DFT results

We ran r²SCAN+rVV10 on C12H12Br2CdN2 (C2/c) and found that its energy separation between the two highest valence bands is 0.00 eV.